r2SCAN+D3(BJ) run on GeSiTi (#43), Zr_Ti, 25% Zr finished: near-Fermi-level density of states (DOS, window half-width ≈ 0.4 eV) = 0.322 states/eV per atom
r2SCAN+rVV10 run on r-BN (R3m), sheet, 2 layers (remark: doubtful) finished: electron affinity χ = 1.02 eV [expt.: BN (cubic, F-43m): electron affinity = -0.3 eV]